Computed values

Q: What does Tersoff (force field) give for Ge3Si (P-3m1)?
A: The atomic volume is 22 Å3/atom.